monoclinic HfO₂(1̄11) hydroxylated to 2.3 OH/nm² at terminal sites and 2.3 OH/nm² at bridging sites, reaction Hf(NEtMe)4 → Hf(NEtMe)3* + NEtMe* (with further changes of bonds; Hf(NEtMe)4 = tetrakis(ethylmethylamido)hafnium), lateral cell area: 1.31 nm² by HSE06-D3(BJ)//r2SCAN+rVV10 (remark: not checked against measurements; other bonds change too) -> annealed-surface reaction energy, separated reactants to adsorbed products -3.55 eV